Computed values

crystal & space group & system & theory & valence band maximum below the vacuum level [eV] \\
\hline
Ga8SbAs7 & F-43m & (100) surface, ending in half a plane of Ga over 4 As, from the bulk band edges & DFT (r2SCAN) & 4.39 \\
Ca2Mg2As3 & C2/m & (100) surface, ending in Ca over As, from the bulk band edges & DFT (r2SCAN) & 2.35 \\